Simulation summary

GGA-PBE predicts that InNdSr2 (Fm-3m, no. 225) has a formation energy from the elements of 0.0 eV per atom.

WC predicts that Ti2BiLiO6 (P4/mmm, no. 123) (remark: doubtful: it includes the strain energy of another functional's geometry) has a formation energy from the elements of -2.5 eV per atom.

optB88-vdW predicts that VAlC2 (P6_3mc, no. 186) has a formation energy from the elements of -0.1 eV per atom.

optB88-vdW gives GaB2PAs2 (P3m1, no. 156) a formation energy from the elements of 0.0 eV per atom.

PBE+U predicts that Bi2FeO4 (P4/ncc, no. 130) has a formation energy from the elements of -1.6 eV per atom.

PET-OMat-S (machine-learned potential) gives Ni3Co4Fe (P-4m2, no. 115) a formation energy from the elements of 0.0 eV per atom.

MACE-MPA-0 (machine-learned potential) predicts that Sn9Ge3O16 (C222) has a formation energy from the elements of -1.6 eV per atom.

GGA-PBE gives HfGeSi2O8 (Pmm2, no. 25) (remark: doubtful: it includes the strain energy of another functional's geometry) a formation energy from the elements of -2.2 eV per atom.

GGA-PBEsol predicts that Hg2Mg5O7 (R-3m, no. 166) has a formation energy from the elements of -2.0 eV per atom.

GGA-PBE gives CuCoZr4 (I422, no. 97) a formation energy from the elements of -0.2 eV per atom.

MACE-MPA-0 (machine-learned potential) predicts that Sc2CdS4 (Ama2, no. 40) has a formation energy from the elements of -1.4 eV per atom.

GGA-PBEsol gives GeScInTe4 (I-4m2, no. 119) a formation energy from the elements of -0.4 eV per atom.

SevenNet-0 (machine-learned potential) gives ZnCdS2 (R-3m, no. 166) a formation energy from the elements of -0.5 eV per atom.

GGA-PBEsol predicts that TaCu3Se2Te2 (Cmm2, no. 35) has a formation energy from the elements of -0.3 eV per atom.

SCAN predicts that Sn2CaBaO6 (P4mm, no. 99) (remark: doubtful: it includes the strain energy of another functional's geometry) has a formation energy from the elements of -2.4 eV per atom.

PET-OMAD-S (machine-learned potential) predicts that AlInTe3 (Cm, no. 8) (remark: doubtful: it includes the strain energy of another functional's geometry) has a formation energy from the elements of -0.3 eV per atom.